Compound; System; Method; Remark; Energy of the segregated solute minus that of the solute on a substitutional site in bulk Al [eV]
Ni at the Σ5 (210)[001] symmetric tilt grain boundary in fcc Al; substituting for Al 1.3 Å from the boundary plane, one solute atom per 0.89 nm²; r2SCAN; "this method missed its lab check; may depend on the cell's size"; -0.60